Sb adatom on Rh(100) by r²SCAN+rVV10 (remark: the program warned about an electronic state) => energy change when the adatom swaps with a surface atom 1.367 eV
amorphous gallium zinc oxide with an atomic Ga:Zn ratio of 1:1, O atom (of a hydroxyl; neighbours Ga at 1.88 Å (which has 5 O), Zn at 2.02 Å (4 O); H at 0.994 Å; 0.99 Å from the defect) at interstitial H (charge +1; as a hydroxyl; nearest metals Zn at 2.2 Å, Ga at 2.3 Å, Zn at 2.4 Å, Zn at 2.6 Å and Ga at 2.6 Å) by LAK on r²SCAN geometries (remark: such values missed their lab check; a learned potential made the glass; the sign means little, as η is near 1) => ¹⁷O C_Q -5.22 MHz, asymmetry η_Q of the quadrupole coupling tensor 0.80
Sn on Ti's site in amorphous Ti47N33O20, mean over sites by RPBE on r²SCAN geometries (remark: not checked against measurements; a learned potential made the glass; only 2 sites gave a value; sites were chosen for an easy hop of the host's atom) => vacancy binding energy, E_b, with a neighbouring Ti vacancy (positive if attractive) 0.13 eV, activation energy of the vacancy hop relative to that of Ti itself (difference in barriers minus vacancy binding) -0.54 eV
CuAu-type In0.5Ga0.5As, S_{As}, atomically ordered alloy, global-minimum geometry for each charge state q by DD-r²SCAN (remark: not checked against measurements) => relaxation volume at charge +1, Fermi level at the top of the valence band -1.6 Å³, V_rel (q = +1, E_F = CBM) 14.3 Å³, biaxial strain coefficient of the formation energy ((001) plane, tensile strain positive) in charge state +1, Fermi energy at the valence-band maximum -29 meV/%, min. dE_f/dε over orientations (uniaxial stress ∥ [100], tetragonal cell, tensile ε > 0, q = +1, E_F = E_VBM) -20 meV/%, formation energy change per unit tensile strain under uniaxial stress along [100] (tetragonal axes), highest value over orientations, q = +1, E_F at the valence band maximum -9 meV/%
WO2(C2H5)Cl(ads) → WO2Cl(ads) + C2H5(ads) on W(110) by harmonic transition-state theory on optB88-vdW//rev-vdW-DF2 (remark: the same calculation in rev-vdW-DF2 missed its lab check on barriers) => log10 of the rate constant of the forward reaction in s⁻¹ at 200 °C 6.0, log10 of the rate constant of the forward reaction in s⁻¹ at 300 °C 7.2, log10 of the rate constant of the forward reaction in s⁻¹ at 400 °C 8.0, log10 of the backward rate constant in site⁻¹ s⁻¹ at 300 °C and unit coverages 4.3
amorphous In-Ga-Zn oxide (In:Ga:Zn = 1:1:4), O atom (bonded to 1 Ga and 2 Zn; 3.63 Å from the defect) at an O vacancy holding one H (charge -1; as H on metal; the missing O was bonded to 1 Ga and 2 Zn; nearest metals Zn at 1.4 Å, Ga at 1.8 Å, Zn at 2.0 Å, Zn at 3.4 Å and In at 3.6 Å) by HSE06 on r²SCAN geometries (remark: such values missed their lab check; a learned potential made the glass; it may ionize in a larger cell; metals trap two of the electrons, and in HSE06 such forms are almost never as stable as charge +1) => ¹⁷O C_Q 4.23 MHz
tetragonal polymorph of HfO2 (P42/nmc) with titanium replacing 12.5% of the host cations, epitaxial constraint: polar phase (111), biaxial strain 0%, orientation of lowest energy for this phase, 1 SQS, Hf28Ti4O64 by r²SCAN+rVV10 (remark: the tetragonal cell is distorted, and is tetragonal only on average) => mean net Bader charge of Hf 2.73 e
cubic GaAs, Vac_{Ga}–Be_{Ga} pair, charge -1, Cs symmetry, local vibrational mode: the 2nd highest of 3 by HSE06 at r²SCAN's lattice (remark: the ground state's spin is unsure) => harmonic frequency calculated in the 64-atom host supercell with one k-point 489 1/cm
gaseous Zr(NHtBu)(OMe)3, name: (tert-butylamido)trimethoxozirconium by binary-encounter-Bethe (BEB) theory on Hartree-Fock orbitals with an ωB97M-V threshold (remark: not checked against measurements) => peak value of the total electron ionisation cross-section Q_ion 29.5 Å², electron energy E_max at peak ionization cross section 82 eV
an extra Ir atom in hydrogenated amorphous silicon nitride (SiN:H) with 20% H, charge +1, mean over cells by PBEsol on r²SCAN geometries (remark: not checked against measurements; the glass is a bond-switching model; a lower path may be missing) => E_m for migration 10 Å away from the lowest-energy site 4.03 eV
gas-phase protolysis Ni(EtCp)2 + N2H4 → Ni(NH2NH)(EtCp) + EtCpH, EtCpH: 1-ethylcyclopentadiene by ωB97M-V//ωB97X-D3(BJ) (remark: this method missed its lab check on transition metals' reaction enthalpies) => reaction enthalpy ΔH_r (298 K) 104.0 kJ/mol, Gibbs free energy change for the reaction at 100 °C and 1 bar 101.4 kJ/mol, Gibbs free energy change for the reaction at 200 °C and 1 bar 100.5 kJ/mol, Gibbs free energy change for the reaction at 300 °C and 1 bar 99.5 kJ/mol, Gibbs free energy change for the reaction at 400 °C and 1 bar 98.5 kJ/mol
4H-SiC, pair made of a vacant carbon site and vanadium incorporated on the silicon sublattice, on the hexagonal site of C and the quasi-cubic site of Si, magnetic moment 1 μB at charge +2 and 2 μB at charge +1, metastable configuration at charge +1 by DD-r²SCAN + one-dimensional multiphonon theory with HSE06 coupling (remark: such values missed their lab check badly, and real capture can be far faster) => hole capture cross-section σ_p at room temperature via direct multiphonon emission, defect charge q = +1 before capture 8.5e-18 cm²
gaseous MoCl4(OEt), name: tetrachloro(ethoxo)molybdenum by binary-encounter-Bethe (BEB) theory on G0W0 levels//ωB97X-D3(BJ) (remark: not checked against measurements) => total EI cross section (10 eV) 0.0520 Å², total EI cross section (12 eV) 0.746 Å², total EI cross section (15 eV) 3.85 Å², total EI cross section (20 eV) 10.0 Å², total EI cross section (30 eV) 18.3 Å², total EI cross section (50 eV) 24.9 Å²
Ge-doped polar orthorhombic Hf0.25Zr0.75O2 (Pca2₁) with Ge on 3.12% of cation sites, stress-free cell, one SQS of composition Zr24Hf7GeO64, uniform +P to -P reversal, polar ↔ spacer layers by r2SCAN meta-GGA (remark: not checked against measurements; another path to the same state is lower) => ferroelectric switching energy barrier 55.0 meV per formula unit
SnH3Cl + AlH3 → SnH4 + AlH2Cl (gas-phase ligand exchange) by PW6B95-D3(BJ)//ωB97X-D3(BJ) (remark: not checked against measurements) => reaction enthalpy ΔH_r (298 K) -78.3 kJ/mol
antipolar o-ZrO2 (Pbca), coherent with the (011) plane of the polar phase at +2% biaxial strain, in its own most stable orientation by HSE06 on r²SCAN+rVV10 geometries (remark: not checked against measurements) => highest occupied state relative to that of the polar Pca2_1 film (anion alignment) -0.08 eV, conduction-band-minimum shift from the polar Pca21 film's value, anion-aligned -0.18 eV
m-HfO2, H_{i}–Ta_{Hf} pair, charge state 0 by r2SCAN meta-GGA (remark: such values missed their lab check) => initial-state O 1s BE shift vs. pristine bulk (one atom at 3.0 Å from the defect center, lower-valued of 2 distinct environments there) -0.07 eV, mean O 1s BE shift vs. defect-free bulk in the initial-state approximation (2 atoms 3.0 Å from the defect centre, higher-valued of 2 groups at this distance) 0.00 eV, initial-state ΔBE(O 1s) vs. defect-free crystal (single atom at r = 3.5 Å from defect center) 0.00 eV, initial-state ΔBE(O 1s) vs. defect-free crystal (single atom at r = 4.4 Å from defect center) 0.10 eV
aqueous cleavage of the Si-H bond of SiH2(NH2)-H (a cluster model of hydrogen-rich nitride or polysilazane) by F⁻, 3 added explicit waters, c(etchant) = 1 mol/L, along the associative path by PBE0-D3(BJ)/SMD//B3LYP-D4 (remark: this method missed its lab check) => ΔG(INT3, adduct) vs. separated reactants at 25 °C 31.0 kJ/mol, ΔG(TS4) vs. separated reactants (Si–H cleavage, 25 °C) 61.3 kJ/mol, G(INT4) − G(separated reactants), bond broken, new group on the center, 25 °C 31.3 kJ/mol, TS5 Gibbs energy minus the sum of the isolated reactant Gibbs energies (2 H transfers, T = 25 °C) 38.5 kJ/mol, free energy of the product complex with respect to the isolated reactants at 25 °C -48.9 kJ/mol
product complex of the gas-phase silylation Ru(Me-amd)2(CO)2 + SiH2Cl2 → Ru(Me-amd)(SiHCl2)(CO)2 + HMe-amd, singlet; HMe-amd: N,N'-dimethylacetamidine, Me-amd: N,N'-dimethylacetamidinate by ωB97X-D3(BJ) => relative entropy at 298 K and 1 bar (vs. separated reactants) -191.8 J/(mol K), total Hirshfeld charge of the reactant 1 fragment 0.16 e
As_Ga near the Al2O3/In0.5Ga0.5As(001) heterointerface on the cation-terminated face, In0.5Ga0.5As side of interface 2 with Al2O3 (lower In0.5Ga0.5As(001) face, cation-terminated), distance 9.3 Å by TASK (remark: one site in one model; the same calculation in HSE06 missed its lab check) => (+2/+1) charge transition level above the VBM of In0.5Ga0.5As 0.07 eV, (+1/0) charge transition level above the VBM of In0.5Ga0.5As 0.42 eV
a-In–Ga–Zn–O with cation ratio In:Ga:Zn = 1:3:6, Zn atom (bonded to 4 O; 3.58 Å from the defect) at interstitial H (charge -1; as H on metal; nearest metals Ga at 1.6 Å, Ga at 2.0 Å, Ga at 2.9 Å, In at 3.0 Å and Zn at 3.3 Å) by HSE06 on r²SCAN geometries (remark: such values missed their lab check; a learned potential made the glass; usually not the lowest form at this charge) => ⁶⁷Zn C_Q 9.8 MHz
Li and Ga co-doped wurtzite ZnO (16.7% and 16.7% of cation sites, respectively), stress-free, one Zn32Li8Ga8O48 SQS, homogeneous ferroelectric reversal along the path through the layered-hexagonal nonpolar reference by r²SCAN+rVV10 (remark: this method missed its lab check; real films switch at far lower fields) => intrinsic coercive field from the maximum slope of the switching path, forward 13.1 MV/cm, E_c (intrinsic, max. path slope, backward) 13.7 MV/cm
β-Si3N4(0001) with 6.0 NH2 and 6.0 NH per nm², C atom (in a molecule with no bond to the surface; bonded to 2 H, C and Ru; one of 2 alike) of intact adsorbed (2,4-dimethylpentadienyl)(ethylcyclopentadienyl)ruthenium, coverage 0.67 per nm² by r²SCAN ΔSCF on r²SCAN+rVV10 geometries (remark: not checked against measurements) => core-level C 1s binding-energy shift (relative to C bonded to 2 H, C and Ru in gaseous Ru(EtCp)(dmpd)) -0.69 eV, initial-state part of the C 1s shift (relative to C bonded to 2 H, C and Ru in gaseous Ru(EtCp)(dmpd)) 0.07 eV, final-state (screening) part of the C 1s shift (relative to C bonded to 2 H, C and Ru in gaseous Ru(EtCp)(dmpd)) -0.76 eV
BN [No. 216], Vac_{B}–C_{N} pair, charge 0, spin 1, about C3v symmetry, nucleus: B with 3 N at 1.55 to 1.59 Å and 1 C at 1.56 Å, 3.04 Å from the atom with the most spin, mean of 3 alike by r²SCAN on HSE06 geometries (remark: in a test radical the isotropic part was over 25% off the all-electron value) => isotropic component of the boron-11 hyperfine interaction 2.00 MHz, ¹¹B anisotropic hyperfine constant b (A∥ = a + 2b) 0.55 MHz
amorphous InGaZnO4 (cooled at 270 K/ps), O atom (bonded to 2 Ga and 2 Zn; 3.68 Å from the defect) at interstitial H (charge -1; as a hydroxyl; nearest metals Zn at 2.3 Å, Zn at 2.4 Å, In at 3.0 Å, Ga at 3.0 Å and In at 3.0 Å) by HSE06 on r²SCAN geometries (remark: such values missed their lab check; a learned potential made the glass; metals trap two of the electrons, and in HSE06 such forms are almost never as stable as charge +1) => ¹⁷O C_Q -3.17 MHz
the reaction Al(Me-amd)* → Al* + Me-amd* on Al/Cu-terminated θ-CuAl2(101), Me-amd: N,N'-dimethylacetamidinate by harmonic transition-state theory on r²SCAN+rVV10//rev-vdW-DF2 (remark: the same calculation in rev-vdW-DF2 missed its lab check on barriers) => log10 of the rate constant of the forward reaction in s⁻¹ at 200 °C 4.9, log10 of the rate constant of the forward reaction in s⁻¹ at 300 °C 6.1, log10 of the rate constant of the forward reaction in s⁻¹ at 400 °C 7.0, log10 of the backward rate constant in site⁻¹ s⁻¹ at 300 °C and unit coverages 9.1
p(2×2) asymmetric-dimer phase of bare Si(100), band of the symmetric C-H stretch of CH3 bonded to N (5 modes per cell) at the reacting site after the step HfCp(NMe2)3 → Hf(C5H5)(NMe2)2* + NMe2*, 1.2 nm² supercell by GGA-PBEsol (remark: not checked against measurements; the product may have lower forms) => per-cell infrared absorption intensity for light polarized normal to the surface 74 km/mol
Si-C scission in SiF3-CH2Cl by H3O⁺-mediated hydrolysis in water, modelling a low-k film before or after plasma exposure, 3 added explicit waters, c(etchant) = 1 mol/L, along the associative path by ωB97M-V/C-PCM//B3LYP-D4 (remark: this method missed its lab check; the change with temperature is unreliable; probably too high, as the hydronium must stay beside the bond) => lg(k/s⁻¹) per bond from Eyring theory at 80 °C and c(etchant) = 1 mol/L -17.6, lg(k/s⁻¹) per bond from Eyring theory at 160 °C and c(etchant) = 1 mol/L -14.0
amorphous gallium zinc oxide with an atomic Ga:Zn ratio of 1:2, Zn atom (bonded to 4 O; 3.47 Å from the defect) at interstitial H (charge -1; as a hydroxyl; nearest metals Ga at 2.3 Å, Ga at 2.5 Å, Ga at 2.5 Å, Zn at 3.0 Å and Zn at 3.5 Å) by LAK on r²SCAN geometries (remark: such values missed their lab check; a learned potential made the glass; metals trap two of the electrons, and in HSE06 such forms are almost never as stable as charge +1) => ⁶⁷Zn C_Q 35.6 MHz
Nb4N3 [No. 139], Ta_{Nb}, most stable of the symmetry-inequivalent sites, chemical-potential limits from the pure elements or the onset of spontaneous vacancies, other compounds neglected by RPBE on r²SCAN geometries (remark: not checked against measurements) => defect formation energy of dissolved Ta, Nb-rich chemical potentials, bulk Ta reference 0.02 eV, defect formation energy of dissolved Ta, N-rich chemical potentials, bulk Ta reference -1.36 eV
Ir(100) slab, initially bare, with Br surface coverage of 3.4 atoms per square nanometre, surface unit cell of 1.18 nm² by r²SCAN+rVV10 => number of back bonds broken in the simulation cell 0
shorted FeCAP made of (001)-oriented Pca21 Hf0.5Zr0.5O2 and W(110) electrodes, 8 cation monolayers, ordered alloy, bcc W epitaxially strained to the film, abrupt interfaces, single domain, cubic fluorite reference for P, modified top interface (outermost cations all La, 1/2 O vacancies per outermost cation), P directed from the film into the top electrode by LDA on r²SCAN+rVV10 geometries (remark: not checked against measurements) => electric field across the film thickness (negative when opposing the polarisation) 0.5 MV/cm